Calculated properties

Task: estimate the vdW-DF2 result for monoclinic Ga12Te5SeS4 (space group P2/m) (remark: doubtful: it includes the strain energy of another functional's geometry).
Answer: energy of mixing from Ga6Se3S2 and Ga6Te3S2 in the R-3m structure 6.293 meV/atom